r2SCAN predicts that tetragonal Ti2Nb2Co [I4/mmm, No. 139] has a states at the Fermi level of 0.88 per eV per atom. r²SCAN+rVV10 shifted to the HSE06 gap predicts that rhombohedral SrAgSeBr [R-3m, No. 166] has a refractive index at 589 nm (across c) of 2.35 and a refractive index at 589 nm (along c) of 2.28. r2SCAN gives orthorhombic SrPd5In7 [Imm2, No. 44] an electrons per atom (filled shells, Pd 4d) of 9.4, a band centre from the Fermi level (filled shells, Pd 4d) of -2.98 eV, an electrons per atom (filled shells, In 5s) of 1.1, a band centre from the Fermi level (filled shells, In 5s) of -5.65 eV, an electrons per atom (filled shells, In 5p) of 2.1 and a band centre from the Fermi level (filled shells, In 5p) of -3.22 eV. r2SCAN predicts that tetragonal BaZn2Ga2 [I4/mmm, No. 139] has an electrons per atom (filled shells, Ga 4p) of 3.1 and a band centre from the Fermi level (filled shells, Ga 4p) of -2.19 eV. r2SCAN gives orthorhombic MgNiAl4 [Pmma, No. 51] a reflectance (450 nm) of 70 %, a reflectance (550 nm) of 68 %, a reflectance (633 nm) of 66 % and a reflectance (650 nm) of 66 %. r²SCAN shifted to the HSE06 gap predicts that tetragonal yttrium orthoniobate [I4_1/a, No. 88] has a refractive index at 589 nm (across c) of 2.15 and a refractive index at 589 nm (along c) of 2.07. r²SCAN shifted to the HSE06 gap gives orthorhombic GeSi [Pmma, No. 51] a refractive index at 589 nm (along a) of 4.26, a refractive index at 589 nm (along b) of 4.10 and a refractive index at 589 nm (along c) of 4.14. r²SCAN+U+rVV10 gives monoclinic (NH4)2Fe3(P2O7)2·2H2O [P2_1/c, No. 14] a mean Bader charge (N) of -1.19 e, a mean Bader charge (H) of 0.55 e, a mean Bader charge (Fe) of 1.56 e, a mean Bader charge (P) of 3.86 e and a mean Bader charge (O) of -1.52 e.